{"formula": "triclinic K₂B₄BiPO₁₂", "sg": "P-1, No. 2", "xc": "vdW-DF-cx", "remark": "doubtful: it includes the strain energy of another functional's geometry", "energy of mixing from KB2BiO6 and KB2PO6 in the R-3 structure [meV/atom]": 22.27}